monolayer InSe on Ru(10-10) was studied in r2SCAN+rVV10 (remark: the sheet didn't stay whole), where its unrelaxed W_sep equals 3.87 J m⁻², its interlayer spacing at the contact equals 1.84 angstrom, its work function Φ of the contact equals 4.86 eV and its E_vac(with sheet) − E_vac(without sheet) equals 0.350 eV.
a film of Si₃Ge(210) [diamond structure (310)] on As₂S₃(010) was studied in r2SCAN+rVV10, where its ideal work of separation equals 0.966 J m⁻², its d_min (film–substrate) equals 2.14 angstrom and its interfacial dipole shift equals 0.0129 eV.
Within r2SCAN+rVV10, a film of SrTl(100) on δ-NbN(100) is found to have an ideal work of separation of 1.21 J m⁻², a d_min (film–substrate) of 2.61 angstrom and a ΔΦ (SrTl relative to NbN) of 0.784 eV.
a film of AgCl(100) on SnSe₂(0001), lattice match 2 was studied in r2SCAN+rVV10, where its ideal work of separation equals 0.402 J m⁻², its d_min (film–substrate) equals 2.87 angstrom and its interfacial dipole shift equals 0.309 eV.
R3c BaB2O4(11-20) on Fm-3m SrCl2(110), fit 2 was studied in r2SCAN+rVV10 with HSE06 band edges, where its ΔE_v (BaB₂O₄ relative to SrCl₂) equals -0.237 eV and its ΔE_c (BaB₂O₄ relative to SrCl₂) equals -0.160 eV.
Within r2SCAN meta-GGA, the FeSi-type ruthenium monosilicide(100) surface [#198] is found to have a workfunction of 4.61 eV.
a CuAl₂(101)/K₂HgO₂(001) Schottky contact was studied in r2SCAN+rVV10 with HSE06 band edges (remark: this method failed a lab check: a barrier's change between two metals on one substrate), where its Schottky barrier to the conduction band equals 2.51 eV and its Schottky barrier to the valence band equals 0.781 eV.
Within r2SCAN+rVV10, a film of Zn(0001) on Sr₂PdO₃(001) (remark: this method failed a lab check: work of separation) is found to have an ideal work of separation of 0.712 J m⁻².